formula  symmetry  case  functional  result  measured
BaCrO2  P4/mmm, No. 123  -1% equibiaxial strain in (001)  DFT (PBE)  largest single-site spin moment (m_max) 2.771 μ_B; strain energy per atom 2.647 meV atom⁻¹; mean in-plane stress σ∥ (positive = tensile) -2.559 GPa  -
Gd5Ir2Zn4  Pbam, No. 55  -  PBE+U  largest single-site spin moment (m_max) 7.040 μ_B  -
GaFeO3  R-3, No. 148  -  DFT-LDA  largest single-site spin moment (m_max) 4.021 μ_B  GaFeO3 (Pc2_1n, Pna21): ordered moment = 4.5 μB (for Fe, Fe2 site)
MgCoF4  Cmmm  -  DFT (PBEsol)  largest single-site spin moment (m_max) 2.627 μ_B  -
TiVO4  Cm, No. 8  -  r2SCAN meta-GGA  largest single-site spin moment (m_max) 1.036 μ_B  -
BaMnS3  P63/mmc  -  DFT (PBE)  largest single-site spin moment (m_max) 2.798 μ_B  -
Ba4MnOs2O12  R3m  -  r2SCAN meta-GGA  largest single-site spin moment (m_max) 4.050 μ_B  -
Mg2CuZnO4  Amm2, No. 38  -  HSE06 hybrid DFT  largest single-site spin moment (m_max) 0.646 μ_B  -